First-principles data

C2 Ge1 Si4 Sn5 (Cm), -2% equibiaxial strain in (001)
functional: r2SCAN
lattice constant a: 6.734 Å
b-axis lattice constant: 11.53 Å
lattice constant c: 6.912 Å
D_calc: 5.261 g/cm³
average nearest-neighbour interatomic distance: 2.154 Å
minimum first-shell coordination distance d_min of Ge: 2.107 Å

CNb2 (P-3m1)
functional: r2SCAN
lattice constant a: 3.133 Å
lattice constant c: 4.983 Å
D_calc: 7.754 g/cm³
average nearest-neighbour interatomic distance: 2.197 Å
average distance between Nb and its 3 nearest neighbours: 2.197 Å
experimental value: a = 3.122, c = 4.964 Å (Mo2C type), density = 7.85 g/cm³ (Mo2C type, x-ray)

BaSrBiSbO6 (R3)
functional: HSE06
lattice constant a: 6.034 Å
lattice constant c: 14.47 Å
D_calc: 7.117 g/cm³
average nearest-neighbour interatomic distance: 2.148 Å

Cu1 Ga1 Mg2 Se4 (I-42m)
functional: r2SCAN
lattice constant a: 5.778 Å
lattice constant c: 11.51 Å
D_calc: 4.303 g/cm³
average nearest-neighbour interatomic distance: 2.465 Å
minimum first-shell coordination distance d_min of Mg: 2.558 Å
maximum distance from Mg to its first-shell neighbors: 2.558 Å